Calculated properties

ωB97M-V//r2SCAN+rVV10 gives the ligand transfer F* + SiCl4 → Cl* + SiFCl3, which hands Cl to a top Ga atom (originally bonded to 3 F and 2 O; already with 2 Cl in place of as many F) on (010) surface of fluorinated β-Ga2O3, 11.6 F atoms/nm² (1.37 nm² cell) (remark: not checked against measurements; other bonds change too; the surface is metastable, as it has a lower form) a reaction energy ΔE = E(separated products) − E(separated reactants) of -0.42 eV, an E(adsorbed products) − E(separated reactants) of -0.82 eV and a desorption energy of the volatile product of 0.41 eV.